First-principles data

We ran harmonic transition-state theory on RPBE//rev-vdW-DF2 on the reaction (CH3)3CNH2* → (CH3)3CNH* + H* on Mo(110) precovered with 5.3 Br per nm² (1.12 nm² cell) (remark: the layer rearranges into a higher form than its reference, and a lower one may exist; may be too fast, as any rise to the separated fragments isn't counted; the reactant is unbound in this method, so this means little) and found that its log10 of the forward rate constant in s⁻¹ (200 °C) is 1.8, its log10 of the forward rate constant in s⁻¹ (300 °C) is 3.8 and its log10 of the forward rate constant in s⁻¹ (400 °C) is 5.3.
We ran harmonic transition-state theory on optB88-vdW//rev-vdW-DF2 on *IrF₄ → *IrF₃ + *F over Ir(100) (remark: the same calculation in rev-vdW-DF2 missed its lab check on barriers) and found that its log10 of the forward rate constant in s⁻¹ (200 °C) is 9.4, its log10 of the forward rate constant in s⁻¹ (300 °C) is 10.1, its log10 of the forward rate constant in s⁻¹ (400 °C) is 10.5 and its log10 of the backward rate constant in s⁻¹ (300 °C, per site at unit coverages) is 4.4.
When the cleavage of surface-bound SiF into adsorbed F and Si atoms on the Co/Si-terminated (110) facet of CoSi₂ is calculated with harmonic transition-state theory on rev-vdW-DF2 (remark: this method missed its lab check on barriers), the log10 of the forward rate constant in s⁻¹ (200 °C) is -2.1, the log10 of the forward rate constant in s⁻¹ (300 °C) is 0.5, the log10 of the forward rate constant in s⁻¹ (400 °C) is 2.4 and the log10 of the backward rate constant in s⁻¹ (300 °C, per site at unit coverages) is 5.5.
When the reaction Hf(CH3)Cp2* → Hf(CH3)(Cp)* + (Cp)* on Hf/N-terminated HfN(100) is calculated with harmonic transition-state theory on optB88-vdW//rev-vdW-DF2 (remark: the same calculation in rev-vdW-DF2 missed its lab check on barriers), the log10 of the forward rate constant in s⁻¹ (200 °C) is 4.1, the log10 of the forward rate constant in s⁻¹ (300 °C) is 5.8, the log10 of the forward rate constant in s⁻¹ (400 °C) is 7.0 and the log10 of the backward rate constant in s⁻¹ (300 °C, per site at unit coverages) is -3.8.
We ran harmonic transition-state theory on RPBE//rev-vdW-DF2 on H abstraction from CH₃CH₂I* forming CH₃CHI* and H* on Ru(0001) functionalized with 2.5 acac per nm² (1.59 nm² cell, acac: acetylacetonate) (remark: the barrier may be too high, as the path starts above the reactants' lowest state; the reactant is unbound in this method, so this means little) and found that its log10 of the forward rate constant in s⁻¹ (200 °C) is 5.3, its log10 of the forward rate constant in s⁻¹ (300 °C) is 6.5 and its log10 of the forward rate constant in s⁻¹ (400 °C) is 7.4.
We ran harmonic transition-state theory on optB88-vdW//rev-vdW-DF2 on the Rh(100) surface reaction between an adsorbed hfac ligand and H₂O* that produces H(hfac)* and OH* (Hhfac: hexafluoroacetylacetone (enol), hfac: hexafluoroacetylacetonate) (remark: the same calculation in rev-vdW-DF2 missed its lab check on barriers; a lower minimum lies just before the saddle) and found that its log10 of the forward rate constant in s⁻¹ (200 °C, per site at unit coverages) is 10.8, its log10 of the forward rate constant in s⁻¹ (300 °C, per site at unit coverages) is 10.8 and its log10 of the forward rate constant in s⁻¹ (400 °C, per site at unit coverages) is 10.7.
We ran harmonic transition-state theory on RPBE//rev-vdW-DF2 on surface Al(C₂H₅)₃ splitting into Al(C₂H₅)₂ and C₂H₅, all adsorbed, on Al/Ni-terminated NiAl(110) precovered with 2.4 acac per nm² (1.64 nm² cell, acac: acetylacetonate) (remark: may be too fast, as any rise to the separated fragments isn't counted; the reactant is unbound in this method, so this means little) and found that its log10 of the forward rate constant in s⁻¹ (200 °C) is 11.2, its log10 of the forward rate constant in s⁻¹ (300 °C) is 11.3 and its log10 of the forward rate constant in s⁻¹ (400 °C) is 11.4.
We ran harmonic transition-state theory on rev-vdW-DF2 on the reaction MoOCl₄* → MoCl₄* + O* on Si-terminated tetragonal MoSi₂(112) precovered with 3.2 N(CH₃)₂ per nm² (supercell area of 1.24 nm²) (remark: this method missed its lab check on clean surfaces' barriers; only an estimate, as no saddle converged; may be too fast, as any rise to the separated fragments isn't counted) and found that its log10 of the forward rate constant in s⁻¹ (200 °C) is 12.2, its log10 of the forward rate constant in s⁻¹ (300 °C) is 12.2, its log10 of the forward rate constant in s⁻¹ (400 °C) is 12.2 and its log10 of the reaction probability per collision from the gas (300 °C, if the layer doesn't block it) is 0.0.
We ran harmonic transition-state theory on RPBE//rev-vdW-DF2 on the surface reaction NH₃* + O* → NH₂* + OH* on an Al/Cu-terminated θ-CuAl₂(101) slab (remark: the surface itself rearranges) and found that its log10 of the forward rate constant in s⁻¹ (200 °C, per site at unit coverages) is 5.0, its log10 of the forward rate constant in s⁻¹ (300 °C, per site at unit coverages) is 6.2, its log10 of the forward rate constant in s⁻¹ (400 °C, per site at unit coverages) is 7.1 and its log10 of the backward rate constant in s⁻¹ (300 °C, per site at unit coverages) is 7.0.